Simulation summary

TiBaSe3 (P3m1, no. 156), As atom occupying a Se lattice site (AsSe) (9-fold site), 16.7% As-doped / DFT-LDA (remark: doubtful) / total spin magnetic moment of the cell 0.334 μB / highest spin moment of any atom 0.050 μB
MoVF6 (R-3, no. 148), neutral vanadium vacancy (Vac_V), calculated in a cell of 32 atoms / GGA-PBEsol / total spin magnetic moment of the cell 15 μB / highest spin moment of any atom 1.879 μB
SrH2S2 (P-3m1, no. 164), neutral Sr vacancy (VSr), calculated in a cell of 45 atoms / r²SCAN+D3(BJ) / total spin magnetic moment of the cell 2 μB
HgCd4Mg2Se7 (R3m, no. 160), neutral Mg vacancy (VMg) (site 2 of 2), calculated in a cell of 42 atoms / r²SCAN (remark: doubtful: the moment doesn't fit the electron count, so bands are partly filled on this k-mesh) / total spin magnetic moment of the cell 1.598 μB / highest spin moment of any atom 0.279 μB
4H-ZnS, Hf atom occupying a Zn lattice site (HfZn) (site 2 of 2), 1-in-16 replacement / GGA-PBEsol (remark: doubtful: the moment doesn't fit the electron count, so bands are partly filled on this k-mesh) / total spin magnetic moment of the cell 1.853 μB / highest spin moment of any atom 0.636 μB
NiBa4O6 (R-3c, no. 167), neutral interstitial Ni (Ni_i), calculated in a cell of 44 atoms / AK13 / total spin magnetic moment of the cell 3.997 μB / highest spin moment of any atom 1.357 μB
cubic CaSiO3 perovskite (Pm-3m), Hf substituting for Ca, 1 in 8 / GGA-PBEsol (remark: doubtful: the moment doesn't fit the electron count, so bands are partly filled on this k-mesh) / total spin magnetic moment of the cell 1.364 μB / highest spin moment of any atom 0.697 μB
Sb4O5Cl2 (P2_1/c, no. 14), Te atom occupying a Cl lattice site (TeCl), 1-in-8 replacement / r²SCAN / total spin magnetic moment of the cell 1 μB / highest spin moment of any atom 0.430 μB
FeNa2Se2 (Ibam, no. 72), neutral interstitial Fe (Fe_i), calculated in a cell of 30 atoms / PBEsol+SOC (remark: not the ground state) / total spin magnetic moment of the cell 25.98 μB / highest spin moment of any atom 3.202 μB / magnitude of the largest atomic orbital magnetic moment 0.128 μB
Al2B4N5As (R3), Cd substituting for Al (site 2 of 2), 1 in 8 / optPBE-vdW / total spin magnetic moment of the cell 0.999 μB / highest spin moment of any atom 0.150 μB
ordered Mg0.75Zn0.25O (R3m, no. 160), N atom occupying an O lattice site (NO) (site 1 of 8), 4.17% N-doped / MS-PBEl / total spin magnetic moment of the cell 1 μB / highest spin moment of any atom 0.386 μB
ordered K0.8Na0.2At (R-3m, no. 166), Se atom occupying an At lattice site (SeAt) (site 2 of 3), 1-in-15 replacement / rMS-RPBEl / total spin magnetic moment of the cell 1 μB / highest spin moment of any atom 0.505 μB
RbLuO2 (P63/mmc), neutral Lu vacancy, 32-atom cell / r²SCAN / total spin magnetic moment of the cell 2.98 μB / highest spin moment of any atom 0.478 μB
YAgSSe (R-3m), P substituting for S, 1 in 8 / PBEsol+SOC (remark: doubtful: the moment doesn't fit the electron count, so bands are partly filled on this k-mesh) / total spin magnetic moment of the cell 0.776 μB / highest spin moment of any atom 0.160 μB / magnitude of the largest atomic orbital magnetic moment 0.001 μB
AlFeCo2 (Fm-3m, no. 225), Sn atom occupying an Al lattice site (SnAl), 1-in-8 replacement / DFT-LDA / total spin magnetic moment of the cell 39.77 μB / highest spin moment of any atom 2.663 μB
AgBC4N4 (P-43m, no. 215), Ga atom occupying a N lattice site (GaN), 1-in-16 replacement / GGA-PBEsol / total spin magnetic moment of the cell 2 μB / highest spin moment of any atom 0.761 μB